Calculated properties

| crystal | symmetry | case | method | remark | result |
|---|---|---|---|---|---|
| the reaction RuO(CH2CHCHCH2)* → Ru(CH2CHCHCH2)* + O* on Ru(0001) | - | - | harmonic transition-state theory on r2SCAN+rVV10//rev-vdW-DF2 | the same calculation in rev-vdW-DF2 missed its lab check on barriers | log10 of the forward rate constant in s⁻¹ (200 °C) 9.9; log10 of the forward rate constant in s⁻¹ (300 °C) 10.4; log10 of the forward rate constant in s⁻¹ (400 °C) 10.8; log10 of the backward rate constant in s⁻¹ (300 °C, per site at unit coverages) 7.7 |
| B20 RhGe | P213 | r2SCAN structure | r2SCAN | - | product ρλ of resistivity and mean free path (constant mean free path) 60.9 ×10⁻¹⁶ Ω m² |
| polar orthorhombic (Pca21) ZrO2 with Si on 6.25% of the cation sites | - | clamped to the polar phase's (001) plane at 0% biaxial strain, in its own lowest orientation, one quasi-random Zr30Si2O64 cell | r2SCAN+rVV10 | not checked against measurements | shortest edge of the pseudocubic cell 5.049 Å; middle edge of the pseudocubic cell 5.053 Å; longest edge of the pseudocubic cell 5.306 Å |
| free-standing wurtzite (P6_3mc) ZnO(10-10) slab with 6 cation layers | - | 2×1 cell, with 2 × (O replaced by NH) on each face per 34 Å² cell | r2SCAN+rVV10 | not checked against measurements | effective coordination number in cation layer 1 (counted from the surface, mean of both faces) 3.4; effective coordination number in cation layer 2 (counted from the surface, mean of both faces) 4.0; effective coordination number in cation layer 3 (counted from the surface, mean of both faces) 4.0 |